Computed values

We ran HSE06@PBE on GaAlN2 (P3m1) (at 12 gigapascals) and found that its calculated energy gap is 4.70 eV.

We ran HSE06 hybrid DFT on Ca2CoO3 (Immm) and found that its calculated energy gap is 2.50 eV.

When HP3-silicon disulfide ((001) in-plane biaxial strain of -1.6%) is calculated with HSE06 hybrid DFT, the calculated energy gap is 4.10 eV.

When LaTaAsO (P4/nmm) (using the LaTaPO cell parameters) is calculated with HSE06 hybrid DFT, the calculated energy gap is 0.00 eV.

When CaZn3SeTe3 (R3m) is calculated with GW (G0W0@HSE06), the calculated energy gap is 2.72 eV.

When SiGe (P63mc) is calculated with DFT-LDA, the calculated energy gap is 0.48 eV. Experiment gives Si0.5Ge0.5 (alloy, amorphous) an optical gap of 1.45 eV (film, hydrogenated a-Si,Ge:H, about 50 at.% Ge, glow discharge, Tauc plot).

We ran HSE12s on Ca2Rh3As (R-3m) and found that its calculated energy gap is 0.00 eV.

When Al4NP2As (Pmm2) (ε_[001] = -1%, uniaxial) is calculated with HLE17, the calculated energy gap is 1.56 eV.

We ran HSE06 hybrid DFT on NbHf3C4 (Pmmm) and found that its calculated energy gap is 0.00 eV.

We ran HSE06 hybrid DFT on GaAlB2AsP3 (Pm) and found that its calculated energy gap is 1.20 eV.

We ran OFR2 on YZrP2 (P4/mmm) and found that its calculated energy gap is 0.00 eV.

We ran MS-B86bl on RhAsTe (P213) and found that its calculated energy gap is 0.60 eV.

When SrAu2Zn2 (I4/mmm) is calculated with optPBE-vdW, the calculated energy gap is 0.00 eV.

When SnSi7 (Pmm2) is calculated with M11, the calculated energy gap is 4.76 eV.

We ran HSE06 hybrid DFT on AgY2Sc (P4/mmm) and found that its calculated energy gap is 0.00 eV.

We ran DFT (PBEsol) on Sc2Cu3Zn (P-3m1) (using the Sc2Ir3Zn cell parameters) and found that its calculated energy gap is 0.00 eV.

We ran HSE06 hybrid DFT on MgHgZnSe3 (P3m1) (biaxially strained by -3% in the (11-20) plane, cell otherwise fixed) and found that its calculated energy gap is 1.29 eV.

We ran HSE06 hybrid DFT on layered lithium cobalt oxide (ε_[1-100] = +1.2%, uniaxial) and found that its calculated energy gap is 4.19 eV.

When 1T-HfSe2 (P-3m1) (+1.5% biaxial strain in the (0001) plane, other dimensions held) is calculated with HSE06+D3(BJ), the calculated energy gap is 1.28 eV. In the lab, HfSe2 (P-3m1) shows a band gap of 1.13 eV (n-type).

We ran rVV10 on GaBrI2 (C2/m) and found that its calculated energy gap is 1.80 eV.

When CuAg2C3N3Se3 (Cm) is calculated with CAM-B3LYP, the calculated energy gap is 5.51 eV.

When Al2NP (Pmc21) (uniaxial ε_[010] = -4.5%, ε⊥ = 0) is calculated with DFT-LDA, the calculated energy gap is 0.73 eV.

When Mg4SSe3 (Pm-3m) (uniaxial ε_[110] = +1.6%, ε⊥ = 0) is calculated with optPBE-vdW, the calculated energy gap is 1.84 eV.

We ran DFT (PBEsol) on Li2CaMgBr4Cl2 (P1) (-1% uniaxial strain along [010]) and found that its calculated energy gap is 4.62 eV.